First-principles data

Task: estimate the harmonic transition-state theory on RPBE//rev-vdW-DF2 result for the surface reaction Me-amd(ads) + N2H4(ads) → HMe-amd(ads) + NH2NH(ads) on Ir(111) (HMe-amd: N,N'-dimethylacetamidine, Me-amd: N,N'-dimethylacetamidinate) (remark: the barrier may be too low, as DFT didn't follow the whole path).
Answer: log10 of the forward rate constant in s⁻¹ (200 °C, per site at unit coverages) 4.5, log10 of the forward rate constant in s⁻¹ (300 °C, per site at unit coverages) 5.8, log10 of the forward rate constant in s⁻¹ (400 °C, per site at unit coverages) 6.7 and log10 of the backward rate constant in s⁻¹ (300 °C, per site at unit coverages) 9.7

Task: estimate the harmonic transition-state theory on rev-vdW-DF2 result for cyclo[C(C(CH2)2)CH(O)CHC(C)CHCH]* + O* → cyclo[C(C(CH)(CH2))CH(O)CHC(C)CHCH]* + OH* on Ru(0001) (remark: this method missed its lab check on barriers).
Answer: log10 of the forward rate constant in s⁻¹ (200 °C, per site at unit coverages) -6.0, log10 of the forward rate constant in s⁻¹ (300 °C, per site at unit coverages) -2.6, log10 of the forward rate constant in s⁻¹ (400 °C, per site at unit coverages) -0.2 and log10 of the backward rate constant in s⁻¹ (300 °C, per site at unit coverages) 4.7

Q: What does harmonic transition-state theory on r²SCAN+rVV10//rev-vdW-DF2 give for Si2H6* dissociation to SiH3SiH2* + H* on Si/Rh(111) with 9.9 Si atoms/nm² (1.01 nm² of surface per periodic cell) (remark: the same calculation in rev-vdW-DF2 missed its lab check on clean surfaces' barriers; the slab's lower magnetic state isn't used)?
A: The log10 of the forward rate constant in s⁻¹ (200 °C) is 10.8, the log10 of the forward rate constant in s⁻¹ (300 °C) is 11.0, the log10 of the forward rate constant in s⁻¹ (400 °C) is 11.1, the log10 of the backward rate constant in s⁻¹ (300 °C, per site at unit coverages) is -0.4 and the log10 of the reaction probability per collision from the gas (300 °C) is -0.9.

Q: What does harmonic transition-state theory on rev-vdW-DF2 give for the reaction MoOBr3* → MoOBr2* + Br* on Mo(111) (remark: this method missed its lab check on barriers)?
A: The log10 of the forward rate constant in s⁻¹ (200 °C) is 12.1, the log10 of the forward rate constant in s⁻¹ (300 °C) is 12.1, the log10 of the forward rate constant in s⁻¹ (400 °C) is 12.1 and the log10 of the backward rate constant in s⁻¹ (300 °C, per site at unit coverages) is -3.5.

Task: estimate the harmonic transition-state theory on r²SCAN+rVV10//rev-vdW-DF2 result for the reaction Co(tmeda)Cl2* → Co(CH3N(CH3)CH2CHN(CH3)CH3)Cl2* + H* on Si-terminated CoSi2(111) (tmeda: tetramethylethylenediamine) (remark: the same calculation in rev-vdW-DF2 missed its lab check on barriers; the path may rise further; the barrier may be too low, as DFT didn't follow the whole path; only an estimate, as no saddle converged).
Answer: log10 of the forward rate constant in s⁻¹ (200 °C) -8.0, log10 of the forward rate constant in s⁻¹ (300 °C) -4.7, log10 of the forward rate constant in s⁻¹ (400 °C) -2.5 and log10 of the reaction probability per collision from the gas (300 °C) -6.5